- CdGaPS [R3m], P vacancy: r2SCAN with HSE06 band edges (remark: further charges may be stable) (3+/+) thermodynamic transition level above the valence band edge 0.55 eV, (3+/+) thermodynamic transition level below the conduction band edge 1.58 eV, (+/0) thermodynamic transition level above the valence band edge 1.23 eV, (+/0) thermodynamic transition level below the conduction band edge 0.90 eV, (0/-) thermodynamic transition level above the valence band edge 1.40 eV, (0/-) thermodynamic transition level below the conduction band edge 0.73 eV
- AgCuCdSiTe4 [I-4], interstitial H: HSE (+/-) thermodynamic transition level above the valence band edge 0.52 eV, (+/-) thermodynamic transition level below the conduction band edge 0.64 eV